DFT-PBEsol run on RbBeP [P-6m2] (remark: doubtful) finished: ε(0) = 9.8
DFT-r2SCAN run on MgRaPH [P3m1], (0001) biaxial strain, ε = +1% finished: ε(0) = 14.5
DFT-PBEsol run on Li₂NaAsBr₆ [R3̄] finished: ε(0) = 11.9
DFT-r2SCAN run on In₂TaNbO₈ (indium tantalum niobium oxide) [P2], (010) biaxial strain, ε = +1.5% finished: ε(0) = 19.4
DFT-r2SCAN run on La₂OTe₂ [Ibam] (remark: doubtful) finished: ε(0) = 22.3
DFT-r2SCAN run on ThNCl [R-3m] finished: ε(0) = 12.0
r²SCAN+D3(BJ)-ATM run on K₂MgSnS₄ (potassium magnesium tin sulfide) [I4̄2m] finished: ε(0) = 7.5
DFT-PBEsol run on In2GaAlP4 [Cm], -3.6% biaxial strain in the (100) plane (remark: doubtful) finished: ε(0) = 12.4